NiIn2 in Fddd, (010) surface, 9.4 Å film
functional: r²SCAN
electron work function: 4.16 eV